{"formula": "BaSrAg2Ga2", "sg": "P-3m1", "xc": "GGA-PBEsol", "lowest optical phonon at the zone centre (negative if imaginary) [cm⁻¹]": 62.20}
{"formula": "RbOsF₆", "sg": "R3̄m, rhombohedral", "xc": "r²SCAN", "lowest optical phonon at the zone centre (negative if imaginary) [cm⁻¹]": -43.21}
{"formula": "MgMo2Si2", "sg": "P4/mbm", "xc": "PET-OMat-S (machine-learned potential)", "lowest optical phonon at the zone centre (negative if imaginary) [cm⁻¹]": 143.5}
{"formula": "CdBiS2I", "sg": "C2/m", "xc": "r²SCAN", "lowest optical phonon at the zone centre (negative if imaginary) [cm⁻¹]": 25.35}
{"formula": "CaCu₄P₂", "sg": "R3̄m, rhombohedral", "xc": "r²SCAN", "lowest optical phonon at the zone centre (negative if imaginary) [cm⁻¹]": 78.70}
{"formula": "Mn₃FeNi₂", "sg": "P4/mmm, tetragonal", "case": "biaxially strained by +1.5% in the (110) plane", "xc": "GGA-PBEsol", "lowest optical phonon at the zone centre (negative if imaginary) [cm⁻¹]": 136.5}
{"formula": "TiRhAg₂", "sg": "I4/mmm, tetragonal", "case": "at 4.5 GPa", "xc": "GGA-PBEsol", "lowest optical phonon at the zone centre (negative if imaginary) [cm⁻¹]": 99.68}
{"formula": "Ge₃S₄Se₂", "sg": "P3m1, trigonal", "xc": "HSE06+D3(BJ)", "lowest optical phonon at the zone centre (negative if imaginary) [cm⁻¹]": 27.24}
{"formula": "rhombohedral BaBiO₃", "xc": "optB88-vdW", "lowest optical phonon at the zone centre (negative if imaginary) [cm⁻¹]": 24.17}
{"formula": "Zr₃S₅Te", "sg": "P3m1, trigonal", "case": "+1.5% uniaxial deformation along [112̄0]", "xc": "r²SCAN+D3(BJ)", "lowest optical phonon at the zone centre (negative if imaginary) [cm⁻¹]": 21.63}
{"formula": "ScGe₂SbS₅", "sg": "Cm, monoclinic", "xc": "PET-OMat-S (machine-learned potential)", "lowest optical phonon at the zone centre (negative if imaginary) [cm⁻¹]": -91.49}
{"formula": "MgZn₄S₃Te₂", "sg": "Imm2, orthorhombic", "xc": "GGA-PBEsol", "lowest optical phonon at the zone centre (negative if imaginary) [cm⁻¹]": 38.34}
{"formula": "Rb₂HfCl₆", "sg": "P3̄m1, trigonal", "xc": "PET-OMat-S (machine-learned potential)", "lowest optical phonon at the zone centre (negative if imaginary) [cm⁻¹]": 17.34}
{"formula": "SiGe", "sg": "Pmma, orthorhombic", "xc": "GGA-PBEsol", "lowest optical phonon at the zone centre (negative if imaginary) [cm⁻¹]": 94.06, "mean lattice thermal conductivity at 300 K [W/(m K)]": 54.31, "mean lattice thermal conductivity at 300 K with a single isotope of each element [W/(m K)]": 62.08}
{"formula": "CaSnN2O8", "sg": "C2/m", "xc": "HSE", "lowest optical phonon at the zone centre (negative if imaginary) [cm⁻¹]": -118.6}
{"formula": "ZrGeO4", "sg": "I41/a", "case": "-1.6% biaxial strain in the (100) plane", "xc": "GGA-PBEsol", "lowest optical phonon at the zone centre (negative if imaginary) [cm⁻¹]": 161.1}